Computed values

## MgGePAs (space group R3m)
GGA-PBE results
remark: doubtful
average band velocity magnitude at E$_{F}$: 3.186 10⁵ m/s

## NbP (space group Fm$\bar{3}$m)
r²SCAN results
remark: doubtful
average band velocity magnitude at E$_{F}$: 6.585 10⁵ m/s

## Li2Pt (space group P6/mmm)
WC results
average band velocity magnitude at E$_{F}$: 8.109 10⁵ m/s
Hill-averaged shear modulus G$_{H}$: 33.82 GPa
Young's modulus (Voigt–Reuss–Hill average): 88.23 GPa
elastic constant C$_{11}$: 108.4 GPa
elastic constant C$_{12}$: 37.74 GPa
elastic constant C$_{13}$: 42.51 GPa

## MoAl (space group Cmmm), ε_[100] = +4.5%, uniaxial
rSCAN results
remark: doubtful
average band velocity magnitude at E$_{F}$: 6.319 10⁵ m/s